1. Sn4Bi3(1 1 1) surface (No. 220): r2SCAN+rVV10 surface energy per unit area 0.48 J m-2